Computed values

TASK gives a regular Hf atom (as a self-trapping site) near the interface of amorphous HfO2 on amorphous SiO2 (z = 1.7 Å into a-HfO2 (z = 0 at interface 1), bonding neighbors: 6 O) (remark: one site in one model; shallow levels aren't counted) a stable charge state at the VBM of amorphous HfO2 of 0.00 e and a stable charge state with the Fermi level at the conduction band minimum of a-HfO2 of -2 e. HSE06 predicts that an O vacancy near the interface of amorphous HfO2 on amorphous Al2O3 (5.2 Å into the amorphous HfO2 from interface 2, at a site bonded to 4 Hf) (remark: one site in one model; shallow levels aren't counted; a lower structure may be missing) has a stable charge state at the VBM of amorphous HfO2 of 2 e and a stable charge state with the Fermi level at the conduction band minimum of a-HfO2 of -2 e.